First-principles data

According to r2SCAN+rVV10 with HSE06 band edges, Pm-3m Ni3Ge(110) on C2/c YNbO4(010) (remark: this method failed a lab check: a barrier's change between two metals on one substrate) has a Φ_Bn of 0.834 eV and a Φ_Bp of 4.35 eV.

At the r2SCAN+rVV10 with HSE06 band edges level, Cmcm YSi(001) on Ia-3 Mg3P2(110) (remark: this method failed a lab check: a barrier's change between two metals on one substrate) shows a Φ_Bn of 0.308 eV and a Φ_Bp of 1.92 eV.